Computed values

| Formula | Space group | Functional | Calculated VBM–CBM gap [eV] | measured |
|---|---|---|---|---|
| TiTaAlC | P-6m2 | hybrid DFT (HSE06) | 0.00 | - |
| AlB2-type HfB2 | - | M11-L | 0.00 | band gap = 0 eV (a metal, no gap) |